First-principles data

## α-aluminum oxide [R-3c, rhombohedral], Mg replacing Al paired with Ga replacing Al, charge +1, spin 1, about C1 symmetry, nucleus: O with 3 Al at 1.83 to 1.92 Å and 1 Mg at 1.96 Å, 4.24 Å from the atom with the most spin
PBEsol on HSE06 geometries results
remark: the sign means little, as η is near 1
¹⁷O nuclear quadrupole coupling e²Qq/h: 1.53 MHz

## monoclinic zirconium dioxide, O interstitial paired with Ti replacing Zr, charge +1, spin 1/2, about C1 symmetry, nucleus: O with 1 O at 1.35 Å and 3 Zr at 2.20 to 2.78 Å, part of the defect and with the most spin
DD-PBE0 on HSE06 geometries results
remark: the sign means little, as η is near 1
¹⁷O nuclear quadrupole coupling e²Qq/h: 14.0 MHz

## monoclinic hafnia, Zr replacing Hf paired with Ba replacing Hf, charge -1, spin 1/2, about C1 symmetry, nucleus: O with 2 Hf at 2.00 to 2.07 Å, 1 O at 2.04 Å and 1 Ba at 2.45 Å, 2.04 Å from the atom with the most spin
r2SCAN on HSE06 geometries results
remark: this charge is never the stable one
¹⁷O nuclear quadrupole coupling e²Qq/h: -6.14 MHz
site spin magnetisation (Voronoi-cell integration): 0.425 electrons

## ordered Hf0.5Zr0.5O2 [Pc, monoclinic], Ga replacing Hf paired with Ga replacing Hf, polar orthorhombic phase, Hf and Zr in alternate (001) planes, charge -1, spin 1/2, about C1 symmetry, nucleus: O with 1 Ga at 1.90 Å and 1 Zr at 2.19 Å, with the most spin
r2SCAN on HSE06 geometries results
remark: this charge is never the stable one
¹⁷O nuclear quadrupole coupling e²Qq/h: -10.2 MHz
site spin magnetisation (Voronoi-cell integration): 0.659 electrons

## monoclinic gallium(III) oxide, Ge replacing Ga paired with Fe replacing Ga, charge +1, spin 5/2, on the Ga site with 4 O at a mean 1.84 Å and the Ga site with 6 O at a mean 2.00 Å, about C1 symmetry, nucleus: O with 3 Ga at 1.85 to 2.09 Å and 1 Fe at 2.10 Å, 2.1 Å from the atom with the most spin
r2SCAN on HSE06 geometries results
¹⁷O nuclear quadrupole coupling e²Qq/h: -2.67 MHz
site spin magnetisation (Voronoi-cell integration): 0.082 electrons